| Crystal | Space group | Method | Spin splitting of the valence band [meV] | k-linear spin-splitting coefficient of the valence band [eV Å] | Conduction-band spin splitting [meV] | Coefficient α of the linear-in-k spin splitting in the conduction band [eV Å] |
|---|---|---|---|---|---|---|
| ZnNa₂Po₂ | Ibam, #72 | r2SCAN + spin-orbit coupling | 0.00 | 0.00 | 0.00 | 0.00 |